First-principles data

a free-standing (100) film of 6 cation layers cut from monoclinic (P21/c) ZrO2, with 2 × (O replaced by NH) on each face per 28 Å² cell by r2SCAN+rVV10 (remark: not checked against measurements) → mean bond length of N bound to 4 cations (inside the film) 2.13 Å, mean Bader charge of N bound to 4 cations (inside the film) -1.66 e
a free-standing (110) film of 8 cation layers cut from polar orthorhombic (Pca21) HfO2, polar axis c, with 1 × (3 O replaced by 2 N) on each face per 36 Å² cell by r2SCAN+rVV10 (remark: not checked against measurements) → mean bond length of N bound to 4 cations (inside the film) 2.15 Å, mean Bader charge of N bound to 4 cations (inside the film) -1.71 e